Computed values

| crystal | case | theory | remark | result |
|---|---|---|---|---|
| a shorted capacitor of tetragonal (P42/nmc) Hf0.5Zr0.5O2 (100) between Ni(001) electrodes | 8 cation planes thick, ordered alloy, clamped to the polar phase's lattice, pseudocubic indices, fourfold axis in the plane along the polar phase's long axis, fcc Ni strained to fit the film, abrupt single-domain model | PBEsol on r²SCAN+rVV10 geometries | the same calculation in HSE06 missed its lab check | electron barrier height averaged over both interfaces 1.05 eV; Φ_Bp (mean of top and bottom interfaces) 3.21 eV |
| short-circuited TiN(111)/Hf0.5Zr0.5O2(001)/TiN(111) capacitor with a polar Pca2_1 film and Ti-terminated electrodes | 8 cation planes thick, ordered alloy, rock-salt TiN strained to fit the film, abrupt single-domain model, polarization counted from cubic fluorite, with Sc in place of all the outermost cations and 1/2 O removed for each outermost cation at its top interface, polarized away from the top interface | LDA on r²SCAN+rVV10 geometries | the same calculation in HSE06 missed its lab check; the film became distorted at an interface | conduction-band offset from the electrode Fermi level (P away from the interface) 1.72 eV; electron SBH at the interface on the head side of the polarization vector 0.26 eV; Schottky barrier for holes Φ_Bp (P away from the contact) 2.25 eV; hole Schottky barrier height with polarization pointing toward the interface 3.71 eV |
| shorted capacitor of polar (Pca21) Hf0.5Zr0.5O2 (001) on Ti-ended TiN(111) and under Al(111) | 8 cation planes thick, ordered alloy, rock-salt TiN and fcc Al strained to fit the film, abrupt single-domain model, polarization counted from cubic fluorite, polarized toward the top interface | LDA on r²SCAN+rVV10 geometries | the same calculation in HSE06 missed its lab check; the top electrode is strained by up to 6.9%; an electrode reconstructed | conduction-band offset from the electrode Fermi level (P away from the interface) 0.83 eV; electron SBH at the interface on the head side of the polarization vector 1.44 eV; Schottky barrier for holes Φ_Bp (P away from the contact) 3.17 eV; hole Schottky barrier height with polarization pointing toward the interface 2.56 eV |
| a shorted capacitor of wurtzite Ga0.67Sc0.33N (0001) between Ti-ended TiB2(0001) electrodes | 8 cation planes thick, ordered alloy with zigzag chains of the rarer cation, AlB2-type TiB2 strained to fit the film, single domain | RPBE on r²SCAN+rVV10 geometries | the same calculation in HSE06 missed its lab check; the electrode is strained by up to 5.3%; an interface reacted; rough, as the potential in the film isn't linear | conduction-band offset from the electrode Fermi level (P away from the interface) 0.76 eV; electron SBH at the interface on the head side of the polarization vector 1.10 eV; Schottky barrier for holes Φ_Bp (P away from the contact) 2.38 eV; hole Schottky barrier height with polarization pointing toward the interface 2.03 eV |
| shorted PbTiO3-based FeCAP (P4mm phase, (001) orientation) with Ag(001) electrodes | single-domain slab of 16 cation layers, bottom plane TiO2, top plane PbO, fcc Ag constrained to the slab's in-plane lattice, abrupt contacts, initially downward polarization spontaneously reversed to upward | TASK on r²SCAN+rVV10 geometries | the same calculation in HSE06 missed its lab check; the electrode is strained by up to 5.0%; sensitive to the k-mesh; a band edge is near the Fermi level in r2SCAN+rVV10, so carriers may spill into the film | conduction-band offset from the electrode Fermi level (P away from the interface) 1.23 eV; electron SBH at the interface on the head side of the polarization vector 0.16 eV; Schottky barrier for holes Φ_Bp (P away from the contact) 1.27 eV; hole Schottky barrier height with polarization pointing toward the interface 2.34 eV |
| ferroelectric o-phase (Pca21) Hf0.5Zr0.5O2 (001) layer between two grounded Mo (110) contacts | 8 cation planes thick, ordered alloy, bcc Mo strained to fit the film, abrupt single-domain model, polarization counted from cubic fluorite, with Zn in place of all the outermost cations and 1 O removed for each outermost cation at its top interface, polarized away from the top interface | PBEsol on r²SCAN+rVV10 geometries | the same calculation in HSE06 missed its lab check | conduction-band offset from the electrode Fermi level (P away from the interface) 2.11 eV; electron SBH at the interface on the head side of the polarization vector 1.13 eV; Schottky barrier for holes Φ_Bp (P away from the contact) 1.95 eV; hole Schottky barrier height with polarization pointing toward the interface 2.93 eV |
| (0001)-oriented wurtzite Al0.67Sc0.33N between shorted (110)-oriented palladium electrodes | 8 cation monolayers, chemically ordered with zigzag rows of the minor cation, single-domain state, abrupt contacts to fcc Pd strained onto the film | RPBE on r²SCAN+rVV10 geometries | the same calculation in HSE06 missed its lab check; the electrode is strained by up to 5.6%; an electrode reconstructed | conduction-band offset from the electrode Fermi level (P away from the interface) 1.97 eV; electron SBH at the interface on the head side of the polarization vector 1.25 eV; Schottky barrier for holes Φ_Bp (P away from the contact) 0.73 eV; hole Schottky barrier height with polarization pointing toward the interface 1.45 eV |
| short-circuited TiN(111)/HfO2(001)/TiN(111) capacitor with a polar Pca2_1 film and Ti-terminated electrodes | 8 cation planes thick, rock-salt TiN strained to fit the film, abrupt single-domain model, polarization counted from cubic fluorite, with 1 O removed for each outermost cation at its top interface, polarized away from the top interface | PBEsol with a finer k-mesh on r²SCAN+rVV10 geometries | the same calculation in HSE06 missed its lab check | conduction-band offset from the electrode Fermi level (P away from the interface) 1.13 eV; electron SBH at the interface on the head side of the polarization vector 1.12 eV; Schottky barrier for holes Φ_Bp (P away from the contact) 3.26 eV; hole Schottky barrier height with polarization pointing toward the interface 3.26 eV |
| (0001)-oriented wurtzite Al0.67Sc0.33N between shorted (111)-oriented platinum electrodes | 8 cation planes, zigzag-chain ordering, coherently strained fcc Pt, abrupt single-domain, Ru-substituted first electrode plane at the top interface, P away from the top interface | HSE06 band edges on the r²SCAN+rVV10 line-up | this method missed its lab check; an electrode reconstructed | conduction-band offset from the electrode Fermi level (P away from the interface) 1.95 eV; electron SBH at the interface on the head side of the polarization vector 2.58 eV; Schottky barrier for holes Φ_Bp (P away from the contact) 2.32 eV; hole Schottky barrier height with polarization pointing toward the interface 1.69 eV |
| metal-ferroelectric-metal stack of (111)-oriented Pca2_1 HfO2 and Ag(111) electrodes at zero bias | film: 6 cation layers, single domain, electrodes: FCC Ag strained to film, interfaces: abrupt, polarization reference: cubic fluorite | PBEsol with a finer k-mesh on r²SCAN+rVV10 geometries | the same calculation in HSE06 missed its lab check; the electrode is strained by up to 7.0%; an electrode reconstructed | conduction-band offset from the electrode Fermi level (P away from the interface) 1.71 eV; electron SBH at the interface on the head side of the polarization vector 1.13 eV; Schottky barrier for holes Φ_Bp (P away from the contact) 2.64 eV; hole Schottky barrier height with polarization pointing toward the interface 3.22 eV |
| (0001)-oriented wurtzite AlN between short-circuited titanium-terminated TiN(111) electrodes | 8 cation planes thick, rock-salt TiN strained to fit the film, abrupt single-domain model, with 1/3 N added for each outermost cation at its top interface, polarized toward the top interface | r²SCAN+rVV10 | the same calculation in HSE06 missed its lab check | conduction-band offset from the electrode Fermi level (P away from the interface) 2.11 eV; electron SBH at the interface on the head side of the polarization vector 3.01 eV; Schottky barrier for holes Φ_Bp (P away from the contact) 2.84 eV; hole Schottky barrier height with polarization pointing toward the interface 1.94 eV |
| ferroelectric o-phase (Pca21) Hf0.5Zr0.5O2 (111) layer between two grounded Ru (0001) contacts | 6 cation planes thick, ordered alloy, hcp Ru strained to fit the film, abrupt single-domain model, polarization counted from cubic fluorite, with Hf in place of all the outermost cations at its top interface, polarized away from the top interface | TASK on r²SCAN+rVV10 geometries | the same calculation in HSE06 missed its lab check | conduction-band offset from the electrode Fermi level (P away from the interface) 2.11 eV; electron SBH at the interface on the head side of the polarization vector 2.41 eV; Schottky barrier for holes Φ_Bp (P away from the contact) 3.21 eV; hole Schottky barrier height with polarization pointing toward the interface 2.91 eV |
| (001)-oriented tetragonal PbZr0.5Ti0.5O3 film (P4mm) sandwiched between shorted oxygen-terminated IrO2(101) electrodes | 11 cation planes thick, ending in (Zr,Ti)O2, ordered alloy, rutile IrO2 strained to fit the film, abrupt single-domain model | LDA on r²SCAN+rVV10 geometries | the same calculation in HSE06 missed its lab check; the electrode is strained by up to 5.9%; an electrode reconstructed | conduction-band offset from the electrode Fermi level (P away from the interface) 1.57 eV; electron SBH at the interface on the head side of the polarization vector 0.52 eV; Schottky barrier for holes Φ_Bp (P away from the contact) 0.77 eV; hole Schottky barrier height with polarization pointing toward the interface 1.82 eV |
| short-circuited RuO2(100)/Hf0.5Zr0.5O2(001)/RuO2(100) capacitor with a polar Pca2_1 film and O-terminated electrodes | 8 cation planes thick, ordered alloy, rutile RuO2 strained to fit the film, abrupt single-domain model, polarization counted from cubic fluorite, with 1/2 N added for each outermost cation at its top interface, polarized away from the top interface | LDA on r²SCAN+rVV10 geometries | the same calculation in HSE06 missed its lab check; sensitive to spin | conduction-band offset from the electrode Fermi level (P away from the interface) 2.89 eV; electron SBH at the interface on the head side of the polarization vector 1.66 eV; Schottky barrier for holes Φ_Bp (P away from the contact) 1.08 eV; hole Schottky barrier height with polarization pointing toward the interface 2.30 eV |
| a shorted capacitor of wurtzite AlN (0001) between Pt(111) electrodes | 8 cation planes thick, fcc Pt strained to fit the film, single domain, with 1/3 O added for each outermost cation at its top interface, polarized away from the top interface | TASK on r²SCAN+rVV10 geometries | the same calculation in HSE06 missed its lab check; an electrode reconstructed; an interface reacted | conduction-band offset from the electrode Fermi level (P away from the interface) 4.23 eV; electron SBH at the interface on the head side of the polarization vector 4.38 eV; Schottky barrier for holes Φ_Bp (P away from the contact) 1.78 eV; hole Schottky barrier height with polarization pointing toward the interface 1.63 eV |
| a shorted capacitor of wurtzite Al0.67Sc0.33N (0001) on Pt(111) and under Ti(0001) | 8 cation planes thick, ordered alloy with zigzag chains of the rarer cation, fcc Pt and hcp Ti strained to fit the film, single domain, polarized toward the top interface | PBEsol on r²SCAN+rVV10 geometries | the same calculation in HSE06 missed its lab check; an electrode reconstructed; an interface reacted | conduction-band offset from the electrode Fermi level (P away from the interface) 1.21 eV; electron SBH at the interface on the head side of the polarization vector 0.61 eV; Schottky barrier for holes Φ_Bp (P away from the contact) 1.28 eV; hole Schottky barrier height with polarization pointing toward the interface 1.88 eV |